Computed values

Al5CuPt2 (space group Pm, #6), ε_biax = +1.5% in the (010) plane; r2SCAN; longest Cu bond length in the first coordination shell: 2.935 Å; (010) out-of-plane strain: -2.783 %
Al2CuNi (space group P2/m, #10), ε_biax = +0.5% in the (001) plane; PBEsol; longest Cu bond length in the first coordination shell: 2.724 Å; (001) out-of-plane strain: -0.306 %
Cu5In3O4 (space group Cm, #8), P = 1.5 GPa; r2SCAN; longest Cu bond length in the first coordination shell: 1.875 Å; dilatation ΔV/V: -1.998 %
AuCuNi4Sn2 (space group Amm2, #38), under uniaxial strain of +1% in the [100] direction; PBEsol; longest Cu bond length in the first coordination shell: 2.814 Å; average strain perpendicular to the loading direction: -0.374 %
CoCuNb (space group Imma, #74), under uniaxial strain of -2.4% in the [001] direction; PBEsol; longest Cu bond length in the first coordination shell: 2.372 Å; average strain perpendicular to the loading direction: 0.941 %
Cu6InBi (space group Pmm2), +3% biaxial strain in the (001) plane; PBE (remark: doubtful); longest Cu bond length in the first coordination shell: 3.291 Å
CoCu3 (space group Cmmm, #65), under uniaxial strain of +2% in the [100] direction; PBEsol; longest Cu bond length in the first coordination shell: 2.577 Å; average strain perpendicular to the loading direction: -0.635 %
AsClCuIn (space group I212121, #24), ε_biax = +1.2% in the (001) plane; PBEsol; longest Cu bond length in the first coordination shell: 2.437 Å; (001) out-of-plane strain: -1.836 %